Compound & System & Method & Average Bader charge of V [e] & Average Bader charge of Zr [e] & Average Bader charge of O [e] & Average Bader charge of N [e] \\
\hline
monoclinic (P21/c) ZrO2 with V on 3.12% of the cation sites and N on 1.56% of the anion sites & stress-free, one quasi-random Zr31VO63N cell & r2SCAN+rVV10 & 2.17 & 2.68 & -1.34 & -1.13 \\